- FeNi in R-3m: PBE ρ 8.408 g/cm³, mean nearest-neighbour (NN) spacing 2.513 angstrom, lattice parameter along the a axis 2.513 angstrom, lattice parameter c 12.41 angstrom, ⟨d_NN⟩ (Fe site, 12-fold coordination) 2.520 angstrom; vs observed: FeNi (tetrataenite, P4/mmm): density 8.28 g/cm³
- TaTiGaO6 in P42nm: PBE ρ 6.592 g/cm³, mean nearest-neighbour (NN) spacing 1.983 angstrom, lattice parameter along the a axis 4.682 angstrom, lattice parameter c 9.065 angstrom, ⟨d_NN⟩ (Ga site, 6-fold coordination) 2.017 angstrom
- ZnPbTe2 in P-4m2: PBEsol ρ 6.080 g/cm³, mean nearest-neighbour (NN) spacing 2.771 angstrom, lattice parameter along the a axis 4.495 angstrom, lattice parameter c 7.135 angstrom, ⟨d_NN⟩ (Pb site, 4-fold coordination) 3.108 angstrom
- HfTa2Nb2N5 in I4/mmm, I4mm order with 0% unlike pairs: PBEsol ρ 12.34 g/cm³, mean nearest-neighbour (NN) spacing 2.174 angstrom
- antifluorite Na2S in Fm-3m, -0.5% biaxial strain in the (001) plane: PBE ρ 1.850 g/cm³, mean nearest-neighbour (NN) spacing 2.833 angstrom, smallest first-neighbour distance of sodium 2.833 angstrom, maximum first-shell bond length around sodium 2.833 angstrom, out-of-plane strain ε_⊥ for the (001) orientation 0.293 %; vs observed: unstrained Na2S (cubic, Fm-3m): density 1.856 g/cm³ (287 K)
- ordered MgS0.6Se0.2Te0.2 in Imm2: PBE ρ 2.731 g/cm³, mean nearest-neighbour (NN) spacing 2.527 angstrom, lattice parameter along the a axis 4.198 angstrom, b-axis length 4.198 angstrom, lattice parameter c 29.29 angstrom, ⟨d_NN⟩ (Mg site, 4-fold coordination) 2.563 angstrom
- zinc-blende ZnSe in F-43m: PBEsol ρ 5.348 g/cm³, mean nearest-neighbour (NN) spacing 2.442 angstrom, lattice parameter along the a axis 5.639 angstrom, minimum pair distance r_min around Zn sites 2.442 angstrom; vs observed: density 5.28 g/cm³ (sphalerite), a = 5.668 Å (cubic, 300 K)
- ordered Ga0.5Al0.5P in P-4m2: PBE ρ 3.155 g/cm³, mean nearest-neighbour (NN) spacing 2.382 angstrom, lattice parameter along the a axis 3.896 angstrom, lattice parameter c 5.500 angstrom, ⟨d_NN⟩ (P site, 4-fold coordination) 2.384 angstrom